Calculated properties

1. Si(110) with a monolayer of F (one on each outermost Si atom), etch step Cl2(g) → Cl (on a further Si and its neighbour Si) + Cl (on the site's own Si), with the surface's Si-Si parted (the first reaction of Cl2 near the Si-Si chain bond of (*Si)(*SiF)2SiF), supercell cross-section 1.25 nm²: transition-state theory on rev-vdW-DF2//r²SCAN+rVV10 (remark: r2SCAN+rVV10 missed its lab check on barriers; a higher saddle may lie on the way; another bond may react more easily) log10 reaction rate (s⁻¹ per free site, from gas, 1 Torr, 25 °C) -6.7, log10 reaction rate (s⁻¹ per free site, from gas, 1 Torr, 250 °C) -3.0, log10 reaction rate (s⁻¹ per free site, from gas, 1 Torr, 600 °C) -0.8, decadic logarithm of the barrier-crossing rate constant in s⁻¹ from the adsorbed state at 25 °C -0.4, decadic logarithm of the barrier-crossing rate constant in s⁻¹ from the adsorbed state at 250 °C 4.7